DFT results

Q: What does LDA give for trigonal Al<sub>3</sub>NAsSb (P3m1)?
A: The density of states within about 0.2 eV of the Fermi level is 0.207 states/eV per atom.

Q: What does PBE+D3(BJ) give for monoclinic Bi<sub>2</sub>Sc<sub>4</sub>SeTe<sub>8</sub> (Cm)?
A: The volume is 29.9 Å³ per atom.

Task: estimate the PBE result for hexagonal ordered Na<sub>0.5</sub>Li<sub>0.5</sub>BaAs (P-62m).
Answer: density 4.252 g/cm³, mean distance to the nearest neighbour 3.118 Å, lattice constant a 8.049 Å, lattice constant c 9.490 Å and mean distance from the As site to its 9 nearest neighbours 3.254 Å

Q: What does PET-MAD-S 1.6 (machine-learned potential) give for tetragonal ordered W<sub>0.5</sub>Mo<sub>0.5</sub>O<sub>3</sub> (P4/nmm)?
A: The lowest optical phonon at the zone centre (negative if imaginary) is -168.5 cm⁻¹.

Task: estimate the SevenNet-0 (machine-learned potential) result for MgNiFe4O8 (R3m, no. 160) (remark: not the ground state).
Answer: volume 11.1 Å³ per atom

Task: estimate the optB88-vdW result for hexagonal ordered Si<sub>0.5</sub>Ge<sub>0.5</sub> (P6<sub>3</sub>/mmc).
Answer: mean Fermi velocity 11.70 10⁵ m/s and energy relative to the P-6m2 structure 417.7 meV/atom

Task: estimate the r2SCAN result for Sr2Mg2CoF10 (C2/m).
Answer: magnetic moment 0.00 μB per atom

Q: What does PET-MAD-S 1.6 (machine-learned potential) give for tetragonal ordered Hf<sub>0.5</sub>Zr<sub>0.5</sub>SiO<sub>4</sub> (I-4m2)?
A: The volume is 10.9 Å³ per atom.

Q: What does PBEsol give for tetragonal LaFeZn<sub>2</sub> (P4/mmm) (remark: not the ground state)?
A: The magnetic moment is 0.53 μB per atom.

Q: What does PBE give for AgAl3 (Pm-3m)?
A: The lattice constant a is 4.077 Å, the density is 4.625 g/cm³ and the mean distance to the nearest neighbour is 2.883 Å.

Q: What does HSE06 give for Ti2Si3C5 (P3m1) (at 20 GPa)?
A: The calculated band gap is 1.93 eV.

Task: estimate the PBE result for a 2D slab of SbBiSeTe<sub>2</sub> (remark: doubtful).
Answer: ionization energy 5.21 eV

Task: estimate the r2SCAN result for hexagonal HfO<sub>2</sub> (P6<sub>2</sub>22).
Answer: energy relative to the rutile structure 377.8 meV/atom

Q: What does PET-OMat-S (machine-learned potential) give for Ge3Si3N8 (P-6) (-1% biaxial strain in the (0001) plane)?
A: The energy relative to the unstrained cell is 3.312 meV/atom and the mean in-plane stress, positive in tension is -4.573 GPa.

Q: What does PET-OMat-S (machine-learned potential) give for PbHfO2S (P4/mmm) (at 12 GPa)?
A: The volume is 16.2 Å³ per atom.

Task: estimate the PBE result for Zn2Bi (P63/mmc).
Answer: volume 22.5 Å³ per atom

Task: estimate the r2SCAN result for cubic Ru<sub>3</sub>RhN (Pm-3m).
Answer: formation energy 0.28 eV per atom

Q: What does PET-OMAD-S (machine-learned potential) give for rhombohedral Li<sub>2</sub>Sn<sub>2</sub>C<sub>3</sub> (R3m) (biaxial ε<sub>∥</sub> = +1.6%, (0001) plane)?
A: The volume is 14.2 Å³ per atom.

Q: What does r2SCAN give for trigonal PtSe<sub>2</sub> (P-3m1) (with the lattice vectors of HfSe<sub>2</sub>)?
A: The calculated smallest direct gap is 1.015 eV.

Task: estimate the PBE+D3 result for rhombohedral LiInPCl (R3m) (at a pressure of 8 GPa).
Answer: volume 18.3 Å³ per atom

Q: What does LDA give for Al3P2As (P3m1)?
A: The lowest optical phonon at the zone centre (negative if imaginary) is 75.64 cm⁻¹ and the mean electronic relative permittivity is 8.678.

Task: estimate the GW (G0W0 from PBE) result for hexagonal ordered InGa<sub>0.5</sub>Al<sub>0.5</sub>S<sub>3</sub> (P-6m2).
Answer: calculated smallest direct gap 1.251 eV

Q: What does PBE give for cubic ordered Ba<sub>0.5</sub>Sr<sub>0.5</sub>HfO<sub>3</sub> (Fm-3m)?
A: The formation energy is -3.34 eV per atom.

Q: What does WC give for sulvanite-type Cu3VTe4 (P-43m)?
A: The calculated smallest direct gap is 0.919 eV.